Calculated properties

Crystal  Symmetry  Method  Remark  Average lattice thermal conductivity at 300 K [W m-1 K-1]  Phonon thermal conductivity κ_ph in the plane normal to c at 300 K [W m-1 K-1]  c-axis κ_lat at 300 K [W m-1 K-1]  Orientation-averaged phonon thermal conductivity at 300 K for isotopically pure material [W m-1 K-1]
CdHg2SeTe2  P3m1  r2SCAN  doubtful: two programs disagree under PBEsol  0.835  0.848  0.810  0.838